r2SCAN gives FeIn2 in P4/mmm (elements: metals) an energy of the cheapest swap of two unlike atoms of 2.33 eV.